DFT results

Q: What does rev-vdW-DF2 give for the loss of one H atom from adsorbed CH3C(C)C(CH)CH2 to the Ru(10-15) surface, leaving CH3C(C)C(C)CH2* and H* (remark: this method missed its lab check)?
A: The activation barrier relative to the adsorbed reactant is 0.01 eV.

Q: What does PBEsol give for the band of the antisymmetric Ge-H stretch of GeH3 bonded to Ge (2 modes per cell) at the reacting site after the step GeH4(g) + Cl* → GeH3* + HCl(g) (at a surface Ge atom next to Si) on Cl-covered Si(001)-2×1 (2.4 nm² cell) (remark: not checked against measurements; the product may have lower forms)?
A: The out-of-plane IR intensity per cell is 0.6 km/mol.

Task: estimate the r2SCAN ΔSCF on r2SCAN+rVV10 geometries result for a C atom (bonded to 3 H and N; one of 6 alike) of intact adsorbed HfCp(NMe2)3 on amorphous HfO2 surface with OH at an areal density of 6.7 nm⁻² (coverage 0.84 per nm²) (remark: not checked against measurements; one small patch, and a learned potential made the glass; at best metastable, as a reacted form is lower; a bond of the surface opens).
Answer: BE(C 1s) − BE(C 1s of C bound to 3 H and one N in gas-phase HfCp(NMe2)3) -0.73 eV, C 1s BE shift (initial-state only, vs. C bound to 3 H and N in CpHf(NMe2)3 gas) 0.06 eV and final-state component of the C 1s CLS vs C bonded to 3 H and N in HfCp(NMe2)3(g) -0.79 eV

Q: What does r2SCAN give for a free-standing [100] NW (diameter 1.16 nm) of RhAl [Pm-3m] (24 atoms per repeat, as Al12Rh12)?
A: The density of states at the Fermi level is 0.366 states/(eV atom).

Q: What does r2SCAN give for a Mn dopant on a N site (MnN) in Mo2N [I41/amd]?
A: The partial charge on manganese from Bader analysis is -0.15 e, the μ(Mn) is 0.0 μ_B, the V_rel is 10.7 Å³, the closest Mn-N contact is 2.04 Å and the closest Mn-Mo contact is 2.12 Å.

Task: estimate the ωB97M-V//ωB97X-D3(BJ) result for gas-phase bond cleavage in SeBr3⁻ yielding SeBr2 + Br⁻ (remark: not checked against measurements).
Answer: E_diss at 0 K 1.25 eV

Q: What does r2SCAN+rVV10 give for one iron atom on a suspended hexagonal BN single layer with one nitrogen monovacancy (where it lands from below)?
A: The atoms-in-molecules (AIM) charge on Fe is -0.10 e, the atomic moment of iron by Hirshfeld analysis is 1.42 μ_B, the total magnetic moment is 1 μ_B and the shortest iron–boron distance is 1.90 Å.

Q: What does a collision-limit estimate on PBE0-D3(BJ) give for the gas-phase reaction Ti(vinyl)(OMe)3 → Ti(OMe)3 + vinyl (remark: not checked against measurements)?
A: The upper bound on log10(k∞/s⁻¹) at 200 °C is -8.4, the upper bound on log10(k∞/s⁻¹) at 300 °C is -3.3 and the upper bound on log10(k∞/s⁻¹) at 400 °C is 0.3.

Q: What does HSE06 on r2SCAN+rVV10 geometries give for a freestanding ZrO2 membrane with (110) faces and 8 cation layers, derived from the polar oIII polymorph (Pca2_1) (polar axis c, with 1 × (3 O replaced by 2 N) on each face per 37 Å² cell) (remark: not checked against measurements; the k-mesh can miss a band edge)?
A: The mean ionization potential (IP) of the top and bottom surfaces is 5.78 eV, the electron affinity averaged over both surfaces is 1.54 eV and the calculated E_gap (counting any surface states) is 4.24 eV.

Q: What does PBEsol on HSE06 geometries give for the vacancy-vacancy pair (VO–VGa) in beta-Ga2O3 (charge 0, spin 1/2, on the Ga site with 4 O at a mean 1.84 Å and the O site with 3 Ga at a mean 1.91 Å, about Cs symmetry)?
A: The total gallium spin population is -0.01 electrons and the total oxygen spin population is 1.01 electrons.

Q: What does PBE0-D3(BJ)//ωB97X-D3(BJ) give for the ionizing collision of an electron with a free MoF2Cl molecule producing MoFCl + F⁺ + 2e (remark: not checked against measurements)?
A: The thermodynamic energy threshold E_thr at 0 K is 22.66 eV.

Q: What does r2SCAN give for P42/nmc tetragonal Hf0.5Zr0.5O2, Sc on 6.25% of cation sites, compensating O vacancies on 1.56% of O sites (clamped to the polar phase's (111) plane at 0% biaxial strain, in its own lowest orientation, one quasi-random Hf15Zr15Sc2O63 cell) (remark: the same calculation in r2SCAN+rVV10 missed its lab check)?
A: The average low-frequency dielectric constant at constant strain is 65.9, the out-of-plane static permittivity at fixed strain, fourfold axis about 55° from the film normal is 78.2, the lowest principal clamped static permittivity ε^S is 19.2, the intermediate principal clamped static permittivity ε^S is 69.3 and the largest principal static relative permittivity ε^S is 109.4.

Task: estimate the RPBE on rescaled r2SCAN geometries result for a free-standing 0.62 nm thick (111) film of NiSi2 [Fm-3m] (6 atomic layers, both faces Si-terminated and cut 0.78 Å above the next Ni layer, with 8 Cl atoms/nm² adsorbed in an ordered layer on the top face, 300 K, current along [1-21]) (remark: not checked against measurements).
Answer: ballistic conductance per unit width 5.43 G₀/nm, ballistic electrical conductance divided by cross-section area 0.665 ×10¹⁵ S/m², area-normalized ballistic conductance relative to bulk 1.07 and σ/σ_bulk in the constant relaxation time approximation with τ = τ_bulk 0.985

Task: estimate the r2SCAN ΔSCF on r2SCAN+rVV10 geometries result for a surface Mo atom (bonded to O and 10 Mo, and to N of the adsorbate; 1.2 Å below the adsorbate-free surface's top heavy atom; one of 2 alike) beside intact adsorbed N2O on half-monolayer (2×1) phase of O in triply coordinated sites on Mo(110) (coverage 0.89 per nm²) (remark: at best metastable, as a reacted form is lower).
Answer: Fermi-referenced Mo 3d5/2 XPS binding energy calibrated to a single measured peak 228.05 eV, Mo 3d5/2 BE shift from the substrate signal 0.16 eV, initial-state contribution to the substrate-referenced molybdenum 3d5/2 binding-energy shift 0.27 eV and final-state contribution to the Mo 3d5/2 core-level shift relative to the substrate peak -0.11 eV

Task: estimate the r2SCAN+rVV10 result for one Na atom on free-standing monolayer 1H-WS2 with O in place of one S of the upper face (where it lands from above).
Answer: atoms-in-molecules (AIM) charge on Na 0.92 e, shortest sodium–oxygen distance 2.20 Å and shortest sodium–sulfur distance 2.90 Å

Task: estimate the scalar-relativistic r2SCAN result for an isolated pair of neutral Cr and Kr atoms (lowest electronic state found, spin-unrestricted).
Answer: difference between the numbers of majority- and minority-spin electrons at 0.25 Å 2, difference between the numbers of majority- and minority-spin electrons at 0.3 Å 2, difference between the numbers of majority- and minority-spin electrons at 0.4 Å 2, difference between the numbers of majority- and minority-spin electrons at 0.45 Å 2, difference between the numbers of majority- and minority-spin electrons at 0.5 Å 2 and difference between the numbers of majority- and minority-spin electrons at 0.6 Å 2

Q: What does HISS give for an N(Si)2 dangling-bond defect near the Si(001)/Si4O5N2 interface (3.7 Å into the amorphous Si4O5N2 from interface 2, total charge 0, reaction: N• + H2 → N-H + H) (remark: one path at one site in one model; not checked against measurements)?
A: The ΔE_FS vs. DB⁰ + H2(g) is -0.58 eV and the E(separated products) − E(separated reactants) is -0.67 eV.

Q: What does rev-vdW-DF2 on r2SCAN+rVV10 geometries give for one NH3 molecule in normal-density amorphous SiO2 generated by bond switching (at one cell's lowest site, centred 2.36 Å from the nearest atom of the undisturbed glass, closest contact N to Si 2.00 Å) (remark: not checked against measurements; the glass is a bond-switching model)?
A: The ΔE_sol (free gas → dissolved state, negative if exothermic) is -0.73 eV.

Task: estimate the r2SCAN+rVV10 result for the reaction Si-C + H2 → Si-H + H-C of one molecule with one Si-C bond in a-SiCN:H with 39 at.% H (modeled as Si36N22C28H54) (at one 1.92 Å bond picked for a low transition state, with the attacked Si bonded to 2 N and 2 C, and the leaving C to 1 H and 3 Si at angles of 93°, 102° and 146° to the bond) (remark: barely checked against measurements; the glass is a bond-switching model; other bonds change too; probably about 0.2 eV too low, to judge by coupled cluster on molecules).
Answer: E_TS (vs. free gas + empty glass) 1.75 eV and ΔE‡ relative to the molecule's lowest minimum beside the bond 1.86 eV

Q: What does r2SCAN-D4//ωB97X-D3(BJ) give for ion-pair production in the gas phase (e + FeH(CO)4 → CO⁺ + FeH(CO)3⁻ + e) (remark: not checked against measurements; the double hybrid and the other functionals disagree; a ground state's spin is unsure)?
A: The thermodynamic energy threshold E_thr at 0 K is 13.57 eV.

Task: estimate the r2SCAN+rVV10 result for clean NiAl(110) with adsorbed ZrCl4 (coverage 1.08 per nm², intact).
Answer: min. d(Cl–Al), adsorbate Cl to surface Al 2.54 Å, min. d(Zr–Ni), adsorbate Zr to surface Ni 2.38 Å and largest Zr-Cl bond length change, adsorbed minus free molecule 0.165 Å

Q: What does optB88-vdW on rev-vdW-DF2 geometries give for an ordered monolayer of the thiol C10H5F17S (R-SH → RS* + ½ H2, R = 1H,1H,2H,2H-perfluorodecyl) on Cu(111) (clean surface) (2.6 molecules per nm², 1 per cell) (remark: not checked against measurements; without the metal adatoms that real thiolates bind)?
A: The ΔE_rxn per molecule (vs uncoated surface + gas, negative if favourable) is -1.93 eV.

Task: estimate the r2SCAN result for an O atom (bonded to 2 In, 1 Ga and 1 Zn; to 1 Ga and 2 Zn without the defect; 2.58 Å from the defect) at interstitial H (charge -1; as H on metal; nearest metals Ga at 1.7 Å, Zn at 1.8 Å, Zn at 2.1 Å, Zn at 3.3 Å and Ga at 3.7 Å) in underdense amorphous InGaZnO4 of density 5.53 g/cm³ (remark: such values missed their lab check; a learned potential made the glass; usually not the lowest form at this charge; includes a lasting rearrangement of the glass).
Answer: ¹⁷O quadrupolar coupling constant C_Q 4.19 MHz and EFG asymmetry parameter η 0.50

Q: What does transition-state theory on ωB97M-V//r2SCAN+rVV10 give for the reaction O-H* + AlMe2(OiPr) → O-AlMe2* + iPrOH (AlMe2(OiPr) = isopropoxodimethylaluminium) at a full inhibitor layer of acetylacetone (enol) (bound by Hacac + OH* → C5H7O2* + H2O; 3.6 per nm²), less one molecule per cell, on amorphous Al2O3 with 7.2 OH per nm² (1.11 nm² cell, gas at 10 Pa) (remark: not checked against measurements; from a constrained structure, not a true saddle; one patch of a glass that a learned potential made; the slab has a lower form; with estimated vibrations)?
A: The log10 of the site-normalized net reaction rate in s⁻¹ at 150 °C, with competing channels neglected is 4.4, the log10 of the site-normalized net reaction rate in s⁻¹ at 250 °C, with competing channels neglected is 4.3 and the log10 of the site-normalized net reaction rate in s⁻¹ at 350 °C, with competing channels neglected is 4.2.

Task: estimate the optB88-vdW//rev-vdW-DF2 result for CH2C(CH)N adsorbed on the Si-terminated (10-11) surface of hexagonal MoSi2 (remark: the same calculation in rev-vdW-DF2 missed its lab check).
Answer: ΔE_form with CH4, NH3 and H2 gases as the energy reference 2.77 eV

Task: estimate the HSE06 result for interstitial H near the interface of amorphous Al2O3 on amorphous InGaZnO4 (2.1 Å into the amorphous InGaZnO4 from interface 1, bonded to 1 O at charge +1, bonded to 1 Zn at charge -1) (remark: one site in one model).
Answer: total spin magnetization in charge state 0 1 μ_B, IAO atomic charge of H for the defect in charge state 0 0.02 e and largest atomic Hirshfeld spin population, on H, charge state 0 0.56 μ_B

Task: estimate the optB88-vdW//rev-vdW-DF2 result for an adlayer of atomic C on Al-terminated Al3Ti(110) (1.4 nm² cell) (remark: not checked against measurements; the surface itself rearranges; may be far too high, as forms that rebuild the surface were set aside).
Answer: mean formation energy per adsorbate at 11.4 per nm², against CH4(g) and H2(g) 1.60 eV

Task: estimate the r2SCAN-D4//ωB97X-D3(BJ) result for the vapor-phase elimination of atomic F from CF3OCHF2 to give CF3OCHF (parent molecule: difluoromethyl trifluoromethyl ether) (remark: not checked against measurements).
Answer: bond dissociation energy D_0 5.12 eV

Task: estimate the RPBE//rev-vdW-DF2 result for the reaction Co(CH2CHCH2)(CO)3(g) + SiH3CH3(g) → CoSi(s) + C2H4(g) + C2H2(g) + 3 CO(g) + 5/2 H2(g) (remark: this method missed its lab check, putting depositions too far uphill).
Answer: electronic energy change of the reaction, ΔE 4.07 eV, ΔG at 200 °C with each gas at 1 bar 0.08 eV, ΔG at 300 °C with each gas at 1 bar -0.64 eV and ΔG at 400 °C with each gas at 1 bar -1.36 eV

Task: estimate the r2SCAN+rVV10 result for polar orthorhombic (Pca21) HfO2 with Sr on 3.12% of the cation sites and compensating vacancies on 1.56% of the O sites ((111) film at 0% biaxial strain, one quasi-random Hf31SrO63 cell, uniform polarization reversal with the polar and spacer layers swapping roles) (remark: another path to the same state is lower).
Answer: volume per cation at the transition state 34.82 Å³ and calculated E_gap (at the transition state) 4.23 eV

Task: estimate the r2SCAN result for In at the coincidence interface of Cu(111) with Si-terminated 3C-SiC(111) (one solute atom per 0.72 nm², matched at 13:9 surface cells, rotated by 13.9°, SiC strained by -1.4% and -1.4%) (remark: not checked against measurements; an idealized interface, with no sites tried inside the SiC; the conductor would break within itself first).
Answer: free-surface segregation energy of a solute from a substitutional site in bulk Cu to the Cu fracture surface (negative if bound) -1.23 eV

Task: estimate the DD-RSH-CAM result for a C dopant on an As site (CAs) in GaAs (remark: this method missed its lab check).
Answer: highest stable charge q 0.00 e and lower limit of the stable charge states -1 e